Ba4AsBiO [I4mm] / PBEsol / Debye temperature Θ_D from the average sound velocity 181.0 K
RbZnAs [P63/mmc, No. 194] / LDA / Debye temperature Θ_D from the average sound velocity 261.3 K
TiRhAg [C2/c, No. 15] / HSE06 / Debye temperature Θ_D from the average sound velocity 272.8 K
CaCdPH [P63mc, No. 186] / PBEsol+D3(BJ)-ATM / Debye temperature Θ_D from the average sound velocity 390.6 K
ZnGeN2 (zinc germanium nitride) [R-3m, No. 166] / PBEsol / Debye temperature Θ_D from the average sound velocity 588.5 K
LaSc4 [I4/mmm, No. 139] / PBEsol / Debye temperature Θ_D from the average sound velocity 254.5 K
In3PAs2 [Cmc21, No. 36] / GFN1-xTB (tight binding) / Debye temperature Θ_D from the average sound velocity 200.7 K
HgSbAs [P3m1, No. 156] / HSE06 / Debye temperature Θ_D from the average sound velocity 118.9 K
NaTl2NbSe4 [I-42m, No. 121] / PBEsol / Debye temperature Θ_D from the average sound velocity 113.4 K
NbMo3 [P4/mmm, No. 123] / LDA / Debye temperature Θ_D from the average sound velocity 448.5 K
Sr2PdPtBi2 [Pc, No. 7] / PBEsol / Debye temperature Θ_D from the average sound velocity 166.4 K
NiCu2Sn [P4/mmm, No. 123] / r2SCAN / Debye temperature Θ_D from the average sound velocity 336.0 K